First-principles data

beta-Si3N4, S dopant on a N site, on N bonded to 3 Si at 1.74 Å on average, magnetization 1 μB per cell at charge -2 and 0 μB per cell at charge -3, not the lowest-energy form at charge -3 / r2SCAN + one-dimensional multiphonon theory with HSE06 coupling (remark: it has rearranged away from the named sites; one charge is never the lowest (negative U); other routes probably dominate; the repulsion is overstated; such values missed their lab check badly, and real capture can be far faster) / σn(T = 300 K) for direct multiphonon capture of an electron at a defect of charge -2 1e-24 cm²
amorphous SiO2 (4.1 OH per nm²) with Mo(NtBu)2(NMe2)2 chemisorbed at a surface O-H site as O-Mo(NtBu)2(NMe2)* after loss of one dimethylamine molecule, reaction Mo(NtBu)2(NMe2)* + H2 → MoH(NtBu)2* + HNMe2, 1.45 nm² supercell, gas pressure 10 Pa / transition-state theory on r2SCAN+rVV10 (remark: not checked against measurements; one patch of a glass that a learned potential made; the slab has a lower form) / log10 of the net rate per site in s⁻¹ at 150 °C, ignoring competing reactions -11.7 / log10 of the net rate per site in s⁻¹ at 250 °C, ignoring competing reactions -9.0 / log10 of the net rate per site in s⁻¹ at 350 °C, ignoring competing reactions -7.1 / log10 of the net rate per site in s⁻¹ at 450 °C, ignoring competing reactions -5.7
RhCl(PF3)⁻ + PF3 channel of dissociative attachment to RhCl(PF3)2 in the gas phase / B2GP-PLYP-D3(BJ)//ωB97X-D3(BJ) (remark: not checked against measurements) / 0 K thermochemical threshold energy -0.99 eV
bixbyite In2O3 (space group Ia-3), F dopant on an O site paired with a Si dopant on an In site, ground-state structure at each charge state q / HSE06 (remark: not checked against measurements) / defect relaxation volume in charge state +2 at EF = E_VBM -6.2 Å³ / relaxation volume in charge state +2 with the Fermi level at the conduction band minimum 5.7 Å³ / (dE_f/dε_∥)_min over orientations, (001) biaxial strain, tension positive, q = +2, EF = E_VBM 26 meV/% / largest (most positive) strain derivative of the formation energy among defect orientations, (001) biaxial tension, charge state +2, Fermi level at the valence band maximum 92 meV/% / rate of change of the formation energy with uniaxial-stress tensile strain along [110], q = +2, Fermi energy at the valence band edge, lowest value over orientations -4 meV/% / maximum strain derivative of the defect formation energy over orientations, uniaxial tension along [110], charge state +2, Fermi level at the VBM 65 meV/%
a free-standing (101) film of 8 cation layers cut from tetragonal (P42/nmc) Hf0.5Zr0.5O2, indexed on a 3.6 × 3.6 × 5.2 Å cell, Hf and Zr in alternate planes, with 4 × (O replaced by 2 F) on each face per 45 Å² cell / r2SCAN+rVV10 (remark: not checked against measurements; the film left that phase as it relaxed, and what it became depends on the search) / mean bond length of F bound to 1 cation (at the face with the higher vacuum level) 1.88 Å / mean Bader charge of F bound to 1 cation (at the face with the higher vacuum level) -0.65 e / average metal–fluorine bond distance for F bonded to 2 cations on the side with the higher vacuum level 2.17 angstrom / mean atoms-in-molecules (AIM) charge per F atom bonded to 2 cations at the face whose vacuum level lies higher -0.76 e / average metal–fluorine bond distance for F bonded to 3 cations on the side with the higher vacuum level 2.24 angstrom / mean atoms-in-molecules (AIM) charge per F atom bonded to 3 cations at the face whose vacuum level lies higher -0.79 e
CH3/Ir(111) with 1.9 EtCp nm⁻² preadsorbed, in-plane cell area 1.61 nm² / rev-vdW-DF2 (remark: this method missed its lab check on clean surfaces; the clean surface's cell may differ in width) / shift in adsorption energy vs. the clean surface (positive if weaker) 0.10 eV
the gas-phase dissociative ionization e⁻ + SiMe2(OMe)2 → SiMe2(OMe) + OCH3⁺ (rearranged) + 2 e⁻ / PBE0-D3(BJ)//ωB97X-D3(BJ) (remark: not checked against measurements) / 0 K thermochemical threshold energy 12.24 eV
diamond cubic Si (space group Fd-3m), Al on a lattice site paired with Al on a lattice site, charge -1, spin 1/2, about D3d symmetry, nucleus: Si with 4 Si at 2.36 Å, 4.37 Å from the atom with the most spin, mean of 6 alike / r2SCAN on HSE06 geometries / spin-up minus spin-down electron count in the atom's Voronoi cell -0.001 electrons
gas-phase reaction ScCl2(NEtMe) → ScCl2 + NEtMe / PBE0-D3(BJ) (remark: not checked against measurements) / bond dissociation enthalpy at 298 K 360.0 kJ mol⁻¹ / entropy of reaction, ΔS_rxn (T = 298 K, P = 1 bar) 176 J/(mol K)
gaseous SnF3(NH3), name: amminetrifluorotin / ωB97M-V//ωB97X-D3(BJ) (remark: not checked against measurements) / adiabatic ionisation potential (AIP) 7.78 eV
the reaction Al(CH3CH(CH2)CH3)2* + TaCl5* → Al(CH3CH(CH2)CH3)2Cl* + TaCl4* on Al-terminated Al3Ta(110) / optB88-vdW//rev-vdW-DF2 (remark: this method puts whole depositions too far uphill; a pose with a barely broken bond is lower; the program warned about an electronic state) / reaction energy relative to isolated adsorbed species, without coadsorbate interactions -1.29 eV
Ti2AlN (space group P63/mmc), interstitial W / RPBE on r2SCAN geometries (remark: not checked against measurements; a lower, disordered structure isn't counted) / E_sol(W) vs. bulk W 3.67 eV
the reaction cyclo[CCHCHCHCHCH]* → CHCHCHCHCCH* on Mo(111) / harmonic transition-state theory on RPBE//rev-vdW-DF2 / log10 of the rate constant of the forward reaction in s⁻¹ at 200 °C 7.3 / log10 of the rate constant of the forward reaction in s⁻¹ at 300 °C 8.3 / log10 of the rate constant of the forward reaction in s⁻¹ at 400 °C 9.1 / log10 of the reverse rate constant in s⁻¹ at 300 °C 4.2
thermal ALD of Al3Ti on Al-terminated Al3Ti(110) from Ti(CH3)2Cp2, then Al(CH3CH(CH2)CH3)3, doses: 10 Pa for 2 s then 100 Pa for 10 s, with 5 s purges / a mean-field microkinetic model on optB88-vdW//rev-vdW-DF2 (worse than guessing on published processes) (remark: this model missed its lab check; the model has no sink for the precursor's carbon, so any that stays limits growth; no growth of Al3Ti, with solid C favoured; that may be false, as this functional puts deposition too far uphill; the co-reactant alone keeps depositing its own metal) / net growth per cycle (GPC) of Al at 100 °C 0.00 atoms/nm² / net growth per cycle (GPC) of Ti at 100 °C 0.00 atoms/nm²
monoclinic ZrO2(-111) hydroxylated to 4.5 bridged OH groups/nm², C atom (in C5HF6O2; bonded to O and 2 C; one of 2 alike) of reacted hexafluoroacetylacetone (enol) (split into C5HF6O2 (on Zr) and H (on O)), coverage 0.75 × 10¹⁴ cm⁻² / r2SCAN on r2SCAN+rVV10 geometries (remark: other products may be lower; less sure, as electrons probably drifted into a level that the hole pulls down) / Bader charge of C with the core hole (hole charge included) -0.17 e / increase in the adsorbate's Bader electron population with the core hole (an overestimate of the charge transfer) 0.26
interstitial hydrogen in low-density amorphous InGaZnO4 (5.53 g/cm³), total charge -1, r(H–Zn)₁ = 1.61 Å, r(H–Zn)₂ = 1.71 Å, r(H···O) = 2.34 Å to the nearest O / r2SCAN (remark: a learned potential made the glass; this method's wavenumbers just missed their lab check) / highest harmonic vibrational frequency of H 1746 cm-1 / Bader charge on H -0.41 e